compound  space group  system  method  remark  result
O interstitial near the SiO2/Si3N4 interface  -  d = 1.9 Å from interface 1 into a-SiO2, bonding: 2 Si (q = +2), 2 Si (q = -2)  HISS  one site in one model; includes a wider rearrangement of the stack; the defect moves or rebonds away from this site; not converged with the cell's size; the same calculation in HSE06 missed its lab check  defect level (+2/+1) above EV of a-Si3N4 0.60 eV; defect level (+1/0) above EV of a-Si3N4 1.33 eV
H_i in a-In-Ga-Zn-O (In:Ga:Zn = 3:1:2)  -  -  r²SCAN  a learned potential made the glass; not checked against measurements; some of its traps are shallow in r2SCAN, and may ionise in a larger cell  std. dev. across sites of the relative energy of OH with two neighboring trapped electrons vs. the hydride (charge -1) 0.43 eV
bare Rh(111)  -  Al atom (bonded to C and Cl, and to 3 Rh of the surface) of intact adsorbed AlMe2Cl, coverage 1.01 per nm²  RPBE ΔSCF on r2SCAN+rVV10 geometries  its lab check passed, but had no case like this; partly dissociated, with a bond stretched by over 18%; its calibration, in a metal, may not carry over; at best metastable, as a reacted form is lower  Al 2p3/2 binding energy (referenced to the Fermi level, calibrated to one measured line) 72.84 eV
the gas-phase dissociative electron attachment e⁻ + TaCl5(NH3) → TaCl4(NH3) + Cl⁻  -  -  PBE0-D3(BJ)//ωB97X-D3(BJ)  not checked against measurements  0 K thermochemical limit for the reaction 0.24 eV
WSi2  I4/mmm, #139  freestanding 0.78 nm (001) film, atomic layers: 6, termination: Si on W (both faces), unrelaxed first interlayer spacing: 1.29 Å, temperature: 300 K, current direction: [010]  PBEsol + non-self-consistent spin-orbit coupling on rescaled r2SCAN geometries  not checked against measurements  ballistic conductance per unit width 6.13 G₀/nm; G_ballistic/A 0.609 ×10¹⁵ S/m²; area-normalized ballistic conductance relative to bulk 4.65; conductivity relative to bulk at the same constant relaxation time 2.61
the reaction Al(C2H5)(EtCp)* → Al(EtCp)* + C2H5* on Al/Co-terminated CoAl(110)  -  -  r2SCAN+rVV10//rev-vdW-DF2  the same calculation in rev-vdW-DF2 missed its lab check; the program warned about an electronic state; the slab's lower magnetic state isn't used  barrier height from the adsorbed reactant to the transition state 1.27 eV
amorphous In-Ga oxide (In:Ga = 1:5)  -  O atom (bonded to 1 In and 2 Ga; 3.31 Å from the defect) at an O vacancy holding one H (charge -1; as H on metal; the missing O was bonded to 3 Ga; nearest metals Ga at 1.6 Å, In at 1.8 Å, Ga at 2.1 Å, Ga at 3.1 Å and Ga at 3.4 Å)  HSE06 on r2SCAN geometries  such values missed their lab check; a learned potential made the glass; metals trap two of the electrons, and in HSE06 such forms are almost never as stable as charge +1  C_Q (e²qQ/h) of ¹⁷O 5.11 MHz
gaseous CoHCl3  -  -  r2SCAN-D4//ωB97X-D3(BJ)  spin-contaminated; a species has a lower, rearranged form  energy of the quartet relative to the doublet 75.2 kJ/mol
gaseous GaHMe2  -  name: hydridodimethylgallium  ωB97X-D3(BJ)  -  distance from the gallium centre to a ligand hydrogen atom 1.576 Å; distance from the gallium centre to a ligand carbon atom 1.970 Å; C-Ga-C bond angle 120 deg; smallest carbon–gallium–hydrogen angle 119 deg; θ_max(C–Ga–H) 121 deg
4H-SiC  -  C(Si)-Sc(Si) associate, 4H polytype, charge 0, Cs symmetry, local vibrational mode: the 2nd highest of 4  HSE06 at r2SCAN's lattice  may lie within the host's longitudinal optical band  vibrational frequency in the harmonic approximation 1013 cm-1
W2C  P-31m, #162  Ni diffusing by the vacancy mechanism, occupying the W lattice site, associated with a missing W atom  r²SCAN  not checked against measurements  solute–vacancy binding energy (positive = attractive) 0.27 eV
TiN (100), bare  -  full inhibitor layer of 1-hexyne (bound by BuCCH → C6H9* + ½ H2), surface cell area 1.78 nm², 5.6 molecules nm⁻²  RPBE//r2SCAN+rVV10  r2SCAN+rVV10 missed its lab check on layers' densities and losses; its electronic state is in doubt; the full layer is unfavourable at 200 °C and 100 Pa  reaction energy per molecule, averaged over the layer 0.49 eV; reaction energy for returning the most weakly bound molecule to the layer 1.19 eV
non-crystalline In–Ga–Zn oxide with [In]:[Ga]:[Zn] = 2:1:2  -  Zn atom (bonded to 5 O; to 4 O without the defect; 3.04 Å from the defect) at interstitial H (charge -1; as a hydroxyl; nearest metals Ga at 2.5 Å, Ga at 2.6 Å, Zn at 2.7 Å, Zn at 2.7 Å and Zn at 3.0 Å)  LAK on r2SCAN geometries  such values missed their lab check; a learned potential made the glass; it may ionize in a larger cell; metals trap two of the electrons, and in HSE06 such forms are almost never as stable as charge +1; includes a lasting rearrangement of the glass  QCC C_Q for Zn-67 -23.6 MHz
SiH2Br2* → SiH2Br* + Br* on the Si-terminated tetragonal MoSi2(112) surface  -  -  RPBE//rev-vdW-DF2  the reactant is unbound in this method, so this means little  barrier height from the adsorbed reactant to the transition state 0.31 eV
a-InGaZnO4 obtained at a quenching rate of 3 K ps⁻¹  -  O atom (bonded to 1 In, 1 Ga and 2 Zn; 3.02 Å from the defect) at interstitial H (charge -1; as H on metal; nearest metals Zn at 1.6 Å, Ga at 2.0 Å, Zn at 2.2 Å, Zn at 2.8 Å and Ga at 2.9 Å)  LAK on r2SCAN geometries  such values missed their lab check; a learned potential made the glass; usually not the lowest form at this charge  C_Q (e²qQ/h) of ¹⁷O 1.57 MHz
MoO2Cl2 on hydroxyl-covered wurtzite ZnO (10-10) with μ1-OH, bridging OH and H2O densities of 3.0, 3.0 and 3.0 nm⁻², respectively  -  coverage 0.75 per nm², reacted: split into MoO3HCl (with OH from the surface, unbound) and Cl (on Zn), 1 Mo-Cl bond opened  RPBE-D3//r2SCAN+rVV10  not checked against measurements; other products may be lower  adsorption energy with surface reaction, referenced to the gas-phase molecule (exothermic negative) -1.42 eV